First-principles data

Task: estimate the r2SCAN+rVV10 result for monoclinic C2H7BaO8P [P21/c].
Answer: K/μ 2.03, longitudinal wave velocity 4.47 km/s, shear wave velocity 2.44 km/s, Debye sound velocity vD 2.72 km/s, Debye temperature 374 K and minimum phonon thermal conductivity 1.1 W/m-K

Task: estimate the r2SCAN result for tetragonal Mn4NbP2 [P42/mnm] (remark: metallic, and in good metals electrons carry most of the heat).
Answer: K/μ 1.67, longitudinal wave velocity 6.21 km/s, shear wave velocity 3.59 km/s, Debye sound velocity vD 3.98 km/s, Debye temperature 512 K and minimum phonon thermal conductivity 1.4 W/m-K

Task: estimate the r2SCAN+U result for triclinic CaCoO8P2Sr [P-1].
Answer: K/μ 2.15, longitudinal wave velocity 5.98 km/s, shear wave velocity 3.20 km/s, Debye sound velocity vD 3.58 km/s, Debye temperature 458 K and minimum phonon thermal conductivity 1.3 W/m-K

Q: What does r2SCAN give for Fe2Co [P-3m1] (remark: metallic, and in good metals electrons carry most of the heat)?
A: The K/μ is 1.90, the longitudinal wave velocity is 6.37 km/s, the shear wave velocity is 3.55 km/s, the Debye sound velocity vD is 3.95 km/s, the Debye temperature is 522 K and the minimum phonon thermal conductivity is 1.5 W/m-K.